PBEsol ΔSCF on r²SCAN+rVV10 geometries run on 0.5 ML O(3-fold hollow)/Mo(110)-(2×1), surface Mo atom (bonded to O and 10 Mo, and to F of the adsorbate; 1.1 Å below the adsorbate-free surface's top heavy atom) beside intact adsorbed HF, adsorbed at an areal density of 0.89/nm² (remark: its lab check passed, but had no case like this; at best metastable, as a reacted form is lower) finished: Mo 3d5/2 binding energy (referenced to the Fermi level, calibrated to one measured line) = 228.04 eV, Mo 3d5/2 core-level shift with respect to the substrate line = 0.14 eV